Calculated properties

According to HSE, the (110) surface of TiNbCN (I41md) (6.1 Å film) has a theoretical E_gap of 0.00 eV.

At the GGA-PBEsol level, hexagonal CrZrGe (10-10) (P-62m, no. 189) (11.7 Å slab) shows a nearest-neighbor distance averaged over all atoms of 2.574 Å, a height difference between the highest and lowest nuclei in the film of 10.26 Å and a shortest interatomic contact of 2.430 Å.

According to r²SCANh, monoclinic CrAgSrSe3 (P2_1/m, no. 11) has a theoretical largest energy gap near the Fermi level of 0.927 eV, a theoretical energy of the lowest unoccupied state relative to the highest occupied state of 0.927 eV and a max. atomic spin moment ms of 3.171 Bohr magnetons.

According to GGA-PBEsol, a Fe atom occupying an Al lattice site (4-fold site) in monoclinic Al2Zr2Hf2C5 (Cm, no. 8) (1-in-6 replacement) has a mean density of states in a window of roughly ±0.4 eV centred on EF of 0.360 states/eV per atom.

According to GGA-PBEsol, a neutral native O interstitial in tetragonal calcium sulphate (I4_1/a, no. 88) (24-atom supercell) has a theoretical largest energy gap near the Fermi level of 4.576 eV and a theoretical energy of the lowest unoccupied state relative to the highest occupied state of 4.576 eV.

According to HISS, tetragonal Cu2MgO4 (I4_1/amd, no. 141) has a theoretical largest energy gap near the Fermi level of 3.226 eV and a theoretical energy of the lowest unoccupied state relative to the highest occupied state of 3.226 eV.

At the HSE level, trigonal Cu2Pt3 (10-10) (P-3m1, no. 164) (4.7 Å slab) shows a mean density of states in a window of roughly ±0.2 eV centred on EF of 0.572 states/eV per atom.

According to HISS, trigonal Y2Mg6Ca (P-31m, no. 162) has a mean density of states in a window of roughly ±0.4 eV centred on EF of 0.643 states/eV per atom.

At the r²SCAN level, monoclinic W4Ir4PO19 (Cm, no. 8) shows an a-axis lattice constant of 13.41 Å, a b of 7.513 Å and a unit-cell edge length c of 8.665 Å.

At the MACE-MPA-0 (machine-learned potential) level, the (100) surface of PtAgCu2 (I4/mmm) (4.0 Å film) shows a surface energy of 1.10 J/m^2.

At the vdW-DF level, orthorhombic sodium ozonide (010) (Imm2, no. 44) (16.2 Å slab) shows a mean density of states in a window of roughly ±0.2 eV centred on EF of 0.361 states/eV per atom.

At the GGA-PBEsol level, hexagonal FeHf6As2 (P-62m, no. 189) shows a cell volume per atom of 18.2 Å³/atom.

At the PET-OMAD-S (machine-learned potential) level, rhombohedral Ta2Hf2C3 (R3m, no. 160) shows a frequency of the lowest Γ-point optical mode (negative values denote imaginary frequencies) of 70.64 cm-1.

At the LDA level, a Br atom occupying a B lattice site in AlB2-type niobium diboride (with 12.5% bromine) shows a mean density of states in a window of roughly ±0.4 eV centred on EF of 0.413 states/eV per atom.

According to r²SCAN, Ti4Ag3 (I4/mmm) has a cell volume per atom of 17.1 Å³/atom.

According to r²SCAN, a neutral Cd vacancy (site 3 of 4) in MgCd4HgTe6 (Cm) (36-atom cell) has an average nearest-neighbor outward relaxation at the defect site of -0.212 Å and a maximum host-atom displacement of 0.234 Å.